{"compound": "gas-phase ion-pair formation e⁻ + MoO2(OMe)2 → MoO2(OMe)⁻ + OCH3⁺ (rearranged) + e⁻", "method": "ωB97M-V//ωB97X-D3(BJ)", "remark": "not checked against measurements", "thermochemical threshold energy at 0 K [eV]": 9.29}
{"compound": "the gas-phase dissociative electron attachment e⁻ + Te(OH)2 → Te(OH)⁻ + OH", "method": "B2GP-PLYP-D3(BJ)//ωB97X-D3(BJ)", "remark": "not checked against measurements", "thermochemical threshold energy at 0 K [eV]": 1.07}